Simulation summary

CaRhF$_{6}$ [R$\bar{3}$m, rhombohedral] / r2SCAN / volume per atom 12.2 Å³/atom
β-SnS [Cmcm], +1% biaxial strain in the (001) plane / HSE06 / cell parameter a 4.122 Å / unit-cell parameter b 11.86 Å / c 4.064 Å / D$_{calc}$ 5.040 g/cm³ / average nearest-neighbor distance 2.559 Å / shortest Sn nearest-neighbour distance 2.559 Å; vs experimental value: unstrained SnS (orthorhombic, Pnma): density = 5.22 g/cm³ (298 K)
CrFe4Rh [F-43m] / PBEsol (remark: doubtful) / polycrystalline P-wave velocity 6.409 km/s / aggregate shear-wave velocity V$_{S}$ 3.765 km/s / θ$_{D}$ from elastic constants 550.6 K
blue gold (AuIn$_{2}$), applied [001]–[110] shear of +3.6% / rev-vdW-DF2 (remark: doubtful: the k-mesh, or the interpolation on it, may be too coarse) / electronic DOS in a window of about ±0.2 eV centered on the Fermi energy 0.348 states/eV per atom / average band velocity magnitude at E$_{F}$ 11.23 10⁵ m/s
AuRh$_{7}$ [Fm$\bar{3}$m, cubic] / mBEEF / formation energy 0.11 eV atom⁻¹
Pt$_{3}$ZrTeSe$_{7}$ [P3m1, trigonal] / LDA / electronic DOS in a window of about ±0.4 eV centered on the Fermi energy 0.281 states/eV per atom
NiWP$_{2}$ [P6$_{3}$/mmc, hexagonal] / HSE06 / formation energy -0.54 eV atom⁻¹
HfWN [P4/nmm, tetragonal] / r2SCAN / formation energy -1.21 eV atom⁻¹
YScCS [P6$_{3}$mc, hexagonal] / PET-OMAD-S (machine-learned potential) (remark: without LO-TO splitting) / ω$_{max}$(Γ) 569 1/cm
Ge$_{7}$S$_{2}$SeTe$_{4}$ [R3m, rhombohedral], +1.6% (0001) biaxial strain, out-of-plane dimension fixed / r2SCAN (remark: doubtful: the result may have an error that comes from the set-up or the analysis) / m$_{e}$* 0.27 mₑ
Hf$_{2}$CoCu$_{3}$Al$_{2}$ [P3m1, trigonal], ε_[11$\bar{2}$0] = +1.6%, uniaxial / optB88-vdW / electronic DOS in a window of about ±0.2 eV centered on the Fermi energy 0.546 states/eV per atom
Sr$_{2}$HfTiO$_{6}$ [I4/m, tetragonal], applied [001]–[110] shear of +1.5% / PBEsol (remark: doubtful) / m$_{e}$* 0.76 mₑ